Computed values

| Formula | Symmetry | Case | Functional | Result |
|---|---|---|---|---|
| LaMoN3 | R3c | electrons | HSE06 + SOC | maximum PF/τ at 300 K 26 ×10¹⁰ W/(m K² s); maximum PF/τ at 600 K 65 ×10¹⁰ W/(m K² s); maximum PF/τ at 900 K 97 ×10¹⁰ W/(m K² s) |
| trigonal Ba$_{3}$CaSn$_{2}$O$_{6}$ | P$\bar{3}$m1 | electrons as charge carriers | HSE06 + SOC | maximum PF/τ at 300 K 13 ×10¹⁰ W/(m K² s); maximum PF/τ at 600 K 40 ×10¹⁰ W/(m K² s); maximum PF/τ at 900 K 63 ×10¹⁰ W/(m K² s) |
| monoclinic Ca$_{2}$GaNbO$_{6}$ | C2/m | hole carriers | r2SCAN + SOC | maximum PF/τ at 300 K 11 ×10¹⁰ W/(m K² s); maximum PF/τ at 600 K 28 ×10¹⁰ W/(m K² s); maximum PF/τ at 900 K 42 ×10¹⁰ W/(m K² s) |
| orthorhombic La$_{3}$AlO$_{6}$ | Cmc2$_{1}$ | hole carriers | HSE06 + SOC | maximum PF/τ at 300 K 8.6 ×10¹⁰ W/(m K² s); maximum PF/τ at 600 K 12 ×10¹⁰ W/(m K² s); maximum PF/τ at 900 K 14 ×10¹⁰ W/(m K² s) |
| rhombohedral K$_{2}$SrBe$_{2}$F$_{8}$ | R$\bar{3}$m | electrons as charge carriers | HSE06 + SOC | maximum PF/τ at 300 K 3.1 ×10¹⁰ W/(m K² s); maximum PF/τ at 600 K 8.8 ×10¹⁰ W/(m K² s); maximum PF/τ at 900 K 16 ×10¹⁰ W/(m K² s) |
| monoclinic RbSb$_{2}$ | C2/m | electrons as charge carriers | HSE06 + SOC | largest ratio of power factor to scattering time at 300 K with a thermopower of at least 100 μV/K in magnitude 12 ×10¹⁰ W/(m K² s) |
| rhombohedral ZnPdF$_{6}$ | R$\bar{3}$ | electrons as charge carriers | HSE06 + SOC | maximum PF/τ at 300 K 21 ×10¹⁰ W/(m K² s); maximum PF/τ at 600 K 35 ×10¹⁰ W/(m K² s); maximum PF/τ at 900 K 39 ×10¹⁰ W/(m K² s) |
| LaScS3 | Pnma | holes | r2SCAN + SOC | largest ratio of power factor to scattering time at 300 K with a thermopower of at least 100 μV/K in magnitude 3.6 ×10¹⁰ W/(m K² s); largest ratio of power factor to scattering time at 600 K with a thermopower of at least 100 μV/K in magnitude 17 ×10¹⁰ W/(m K² s) |